First-principles data

Within r2SCAN, cubic PtCoSi [F-43m] is found to have a magnetic moment per atom of 0.00 μB per atom.